Calculated properties

crystal; space group; case; method; computed energy gap [eV]
C4OS5; Pc, no. 7; -; HSE12s; 2.3
GaAuTeSe; P4mm, no. 99; constrained to the AuInTeSe lattice; DFT-PBEsol; 0.0